DFT results

* Pd7GaAs2 in I4/mmm: r²SCAN mean interband ε2 from 800 to 2500 nm 39
* VCrRhPt in I-4m2: r²SCAN mean interband ε2 from 800 to 2500 nm 47
* Re6IrPd in P-6m2: r²SCAN mean interband ε2 from 800 to 2500 nm 44
* hexagonal Fe2P: r²SCAN mean interband ε2 from 800 to 2500 nm 36